Computed values

According to harmonic transition-state theory on r2SCAN+rVV10//rev-vdW-DF2, the reaction cyclo[C(CHC)CHCHCHCH]* → CHCHCHC(CH)CHC* on Ru(0001) precovered with 2.0 CN per nm² (1.02 nm² cell) (remark: the same calculation in rev-vdW-DF2 missed its lab check on clean surfaces' barriers) has a log10(k_f/s⁻¹) at 200 °C of 2.4, a log10(k_f/s⁻¹) at 300 °C of 4.2, a log10(k_f/s⁻¹) at 400 °C of 5.5 and a lg(k_rev/s⁻¹) at 300 °C of 7.1.